Computed values

optB88-vdW//r2SCAN+rVV10 gives the reaction WOCl4 → WOCl4* (between the inhibitors) at a full inhibitor layer of butanethiol (bound by BuSH → C4H9S* + ½ H2; 6.1 per nm²), less one molecule per cell, on clean W(110) (1.48 nm² surface unit cell) (remark: not checked against measurements; a lower path may exist; its electronic state is in doubt; the adsorbed precursor is ionized, so this holds only at about one per cell; the inhibitors move aside, over an unknown barrier; the reference layer relaxed to a lower form; the top may be a constrained point on the way into the layer) an activation barrier (from the adsorbed state) of 0.25 eV.
transition-state theory on optB88-vdW//r2SCAN+rVV10 gives the reaction O-H* + Ru(tmm)(CO)3 → O-Ru(CO)3(tmm·H)* (Ru(tmm)(CO)3 = tricarbonyl(trimethylenemethane)ruthenium) on α-cristobalite SiO2(101) with 4.9 single silanols per nm² (1.63 nm² cell, gas at 10 Pa) (remark: r2SCAN+rVV10 missed its lab check on sticking probabilities; the product can fall back, so it assumes a further step that takes 1 s; the saddle may be that of another motion) a log10 of the net rate per site in s⁻¹, ignoring competing reactions (150 °C) of -6.0, a log10 of the net rate per site in s⁻¹, ignoring competing reactions (250 °C) of -6.9, a log10 of the net rate per site in s⁻¹, ignoring competing reactions (350 °C) of -8.1 and a log10 of the net rate per site in s⁻¹, ignoring competing reactions (450 °C) of -8.8.
transition-state theory on HSE06-D3(BJ)//r2SCAN+rVV10 gives the reaction WF6 → WF5* + F* at a full inhibitor layer of bis(dimethylamino)dimethylsilane (bound by SiMe2(NMe2)2 + H* → SiC4H12N* + C2H7N; 1.8 per nm²) on a-Al2O3 with a surface OH coverage of 7.2 per nm² (1.11 nm² supercell, gas pressure 10 Pa) (remark: not checked against measurements; a product has no bond to the surface, and might desorb; a surface atom is drawn up, over an unknown barrier; from a constrained structure, not a true saddle; one patch of a glass that a learned potential made; other bonds change too; the slab has a lower form; the top may be a constrained point on the way into the layer; with estimated vibrations) a log10 of the net rate per site in s⁻¹, ignoring competing reactions (250 °C) of 0.0, a log10 of the net rate per site in s⁻¹, ignoring competing reactions (400 °C) of -0.2 and a log10 of the net rate per site in s⁻¹, ignoring competing reactions (550 °C) of -0.4.
transition-state theory on optB88-vdW//r2SCAN+rVV10 gives HfCl4 adsorbed on a full inhibitor layer of aniline (bound by aniline → C6H6N* + ½ H2; 3.7 per nm²), less one molecule per cell, on clean Cu(110) (1.08 nm² surface unit cell) (remark: not checked against measurements; with estimated vibrations) a Arrhenius activation energy of molecular desorption (250 °C) of 2.11 eV, a log10 of the rate constant of molecular desorption in s⁻¹ (150 °C) of -7.8, a log10 of the rate constant of molecular desorption in s⁻¹ (250 °C) of -3.0 and a log10 of the rate constant of molecular desorption in s⁻¹ (350 °C) of 0.2.
transition-state theory on HSE06-D3(BJ)//r2SCAN+rVV10 gives HfCl4 adsorbed on a full inhibitor layer of benzoic acid (bound by PhCOOH + OH* → C7H5O2* + H2O; 5.0 per nm²), less one molecule per cell, on a-HfO2 with a surface OH coverage of 6.7 per nm² (1.19 nm² surface unit cell) (remark: not checked against measurements; one patch of a glass that a learned potential made; with estimated vibrations) a Arrhenius activation energy of molecular desorption (250 °C) of 0.55 eV, a log10 of the rate constant of molecular desorption in s⁻¹ (150 °C) of 9.9, a log10 of the rate constant of molecular desorption in s⁻¹ (250 °C) of 11.2 and a log10 of the rate constant of molecular desorption in s⁻¹ (350 °C) of 12.0.
transition-state theory on r2SCAN+rVV10 predicts that the reaction Hf(NMe2)4 → C8H23HfN4* + H* (by C-H scission; Hf(NMe2)4 = tetrakis(dimethylamido)hafnium) at a full inhibitor layer of 1-hexene (bound by BuCHCH2 → C6H11* + ½ H2; 4.4 per nm²) on clean Ru(0001) (1.57 nm² supercell, gas pressure 10 Pa) (remark: not checked against measurements; assumes that the H is carried off; the inhibitors move aside, over an unknown barrier; with estimated vibrations) has a log10 of the net rate per site in s⁻¹, ignoring competing reactions (150 °C) of -25.3, a log10 of the net rate per site in s⁻¹, ignoring competing reactions (250 °C) of -21.8 and a log10 of the net rate per site in s⁻¹, ignoring competing reactions (350 °C) of -19.3.
transition-state theory on rev-vdW-DF2//r2SCAN+rVV10 gives the reaction [C4H9S]* + TiBr4 → Br* + [C4H9S]TiBr3 at a full inhibitor layer of butanethiol (bound by BuSH → C4H9S* + ½ H2; 5.6 per nm²), less one molecule per cell, on bare TiN(100) (1.78 nm² cell, gas at 10 Pa) (remark: not checked against measurements; from a constrained structure, not a true saddle; in the adsorbed product the ligand only bridges to the surface; other bonds change too; the reference layer relaxed to a lower form; with estimated vibrations) a log10 of the net rate per site in s⁻¹, ignoring competing reactions (250 °C) of -19.4, a log10 of the net rate per site in s⁻¹, ignoring competing reactions (400 °C) of -15.3 and a log10 of the net rate per site in s⁻¹, ignoring competing reactions (550 °C) of -12.7.
r2SCAN+rVV10 predicts that the reaction RuCp2 → Ru(C5H5)* + C5H5* (RuCp2 = bis(cyclopentadienyl)ruthenium) on a-MoO3 with 4.1 OH/nm² (Mo native oxide model) (1.46 nm² surface unit cell) (remark: this method missed its lab check on barriers; a higher saddle may lie on the way; a lower path may exist; one patch of a glass that a learned potential made; the path was followed in a higher electronic state; the saddle covers only part of the step) has a transition-state energy (relative to the separated reactants) of 1.72 eV.
transition-state theory on HSE06-D3(BJ)//r2SCAN+rVV10 gives the reaction N-H* + Hf(NMe2)4 → N-Hf(NMe2)3* + HNMe2 (Hf(NMe2)4 = tetrakis(dimethylamido)hafnium) at a full inhibitor layer of benzoic acid (bound by PhCOOH + NH2* → C7H5O2* + NH3; 4.3 per nm²), less one molecule per cell, on amorphous Si3N4 with 4.3 NH2 and 4.3 NH per nm² (1.16 nm² cell, gas at 10 Pa) (remark: not checked against measurements; a higher saddle may lie on the way; its edge-sharing tetrahedra may be unusually reactive; one patch of a glass that a learned potential made; the slab has a lower form; with estimated vibrations) a Arrhenius activation energy of the reaction from the adsorbed state (250 °C) of 3.98 eV, a log10 of the rate constant of the reaction from the adsorbed state in s⁻¹ (250 °C) of -29.7, a log10 of the reverse rate constant in s⁻¹ (250 °C) of 7.8 and a log10 of the reaction probability per collision (250 °C) of -42.0.
HSE06-D3(BJ)//r2SCAN+rVV10 predicts that tetrakis(ethylmethylamido)hafnium adsorbed on dimerized (100) face of Si0.5Ge0.5 (2×1 reconstruction, every dimer atom singly H-terminated) (1.22 nm² surface unit cell) (remark: not checked against measurements; crowded by its periodic images; one random arrangement of the alloy) has a molecular adsorption energy (negative if bound) of -1.03 eV.
r2SCAN+rVV10 gives the reaction RuCpEt(CO)2 → RuC7H5O2* + C2H5* (RuCpEt(CO)2 = dicarbonyl(cyclopentadienyl)(ethyl)ruthenium) on amorphous RuO2 film on Ru(0001) bearing 3.8 OH/nm² (model of the native oxide on Ru) (1.57 nm² surface unit cell) (remark: one patch of a glass that a learned potential made) a Bader charge of the reacting O atom at the transition state of -0.98 e, a Bader charge of the reacting Ru atom at the transition state of 0.80 e and a Bader charge of the reacting C atom at the transition state of 0.00 e.
r2SCAN+rVV10 gives Mo(C6H6)2 adsorbed on (0001) surface of wurtzite CoO bearing 5.7 bridging OH groups per square nanometre, representing cobalt native oxide (1.40 nm² surface unit cell) a shortest distance from the molecule's Mo to the surface's H of 2.78 Å and a net Bader charge of the adsorbed molecule of 0.05 e.